Calculated properties

formula & space group & case & functional & result & experiment \\
\hline
HfZrNi$_{8}$As$_{4}$ & Cmmm & +2% biaxial strain in the (100) plane & DFT-r2SCAN & maximum distance from Ni to its first-shell neighbors 2.633 Å; strain along the (100) plane normal -1.821 % & - \\
corundum-type In2O3 & R-3c & -3% uniaxial strain along [1-100] & BLYP & calculated direct band gap 1.248 eV & unstrained In2O3 (cubic, Ia-3): band gap 2.8 eV \\